Calculated properties

DFT (PBEsol) run on B2 NiMn [Pm3̄m] finished: density of states within about 0.2 eV of the Fermi level = 0.778 states/eV per atom, spin polarisation near the Fermi level = -65.11 %, largest spin moment on one atom = 3.419 μB
PET-MAD-S 1.6 (machine-learned potential) run on ordered Zn₀.₂₅Cd₀.₇₅Te₀.₅Se₀.₅ [Fmm2] finished: transverse speed of sound in a polycrystal = 1.749 km/s, elastic Debye temperature = 187.4 K
DFT (PBEsol) run on ε-AuSn₂, (100) face, 10.4 Å thick film finished: density of states within about 0.2 eV of the Fermi level = 0.428 states/eV per atom
DFT (PBEsol) run on NiAl₂ intermetallic [Immm], (001) face, 12.0 Å thick film finished: work function = 4.16 eV
DFT (PBEsol) run on CuNi₃ intermetallic, film with its surfaces parallel to the (111) planes, film thickness ~8 Å finished: lattice constant a = 4.929 Å, mean distance to the nearest neighbour = 2.434 Å, height between the outermost atoms = 6.128 Å
RPBE run on GaAlNP [R3m], Zn substituting for Al, 1-in-7 replacement (remark: doubtful) finished: net spin moment of the cell = 0.047 μB, largest spin moment on one atom = 0.004 μB
HSEsol run on indium gallium aluminum arsenide (InGaAlAs₃) [P3m1], (112̄0) face, 4.1 Å thick film finished: ionization energy = 5.79 eV
r2SCAN+D3(BJ) run on AlGa3N4 [P-43m] finished: bulk modulus = 208 GPa
DFT (PBEsol) run on MnFe intermetallic [P4/mmm], (101) face, 5.9 Å thick film (remark: doubtful) finished: mean distance to the nearest neighbour = 2.369 Å, distance between the film's outermost nuclei = 3.839 Å, shortest distance between two atoms = 2.365 Å
PBE+D3(BJ) run on silica (SiO₂) [P2₁3], neutral O monovacancy (site 1 of 2), 24-atom cell, Si-rich growth conditions (remark: doubtful: it includes the strain energy of another functional's geometry) finished: defect formation energy = 0.96 eV
DFT (PBEsol) run on cobalt nickel silicide (CoNiSi₄) [R3̄m], (112̄0) face, 5.7 Å thick film finished: work function = 4.94 eV
DFT (LDA) run on ordered Sc₀.₅In₀.₂₅Al₀.₂₅N [P2/m], Mn substituting for Sc (site 1 of 2), -0.5% biaxial strain in the (001) plane (indexed on the ordered cell), 1 in 8 finished: lattice constant a = 5.281 Å, lattice constant b = 3.118 Å, lattice constant c = 5.355 Å, mean distance from the doped site to its 6 nearest neighbours = 2.062 Å, change in volume per atom = -1.149 %
DFT (PBEsol) run on ordered W₀.₅Mo₀.₅Te₀.₅Se₁.₅ [Cm], neutral Te antisite on the Mo site (next to 5 Se and 1 Te), 24-site supercell, all Δμ = 0 relative to the elemental phases (remark: doubtful: it includes the strain energy of another functional's geometry) finished: defect formation energy = 4.34 eV
DFT (r2SCAN) run on MgY2C2 [P-6m2], Au substituting for Mg, 1 in 7 (remark: doubtful: it includes the strain energy of another functional's geometry) finished: substitution energy = 0.77 eV
SevenNet-l3i5+D3(BJ) (machine-learned potential) run on ordered Cd₀.₅Zn₀.₅Se₀.₅Te₀.₅ [R3m], neutral Cd antisite on the Zn site, 28-site supercell, all Δμ = 0 relative to the elemental phases finished: defect formation energy = 0.19 eV
DFT (r2SCAN) run on Ge₂SbGaTe₅ [P3m1], neutral Sb antisite on the Te site (next to 3 Ga), 36-site supercell, all Δμ = 0 relative to the elemental phases (remark: doubtful: it includes the strain energy of another functional's geometry) finished: defect formation energy = 0.38 eV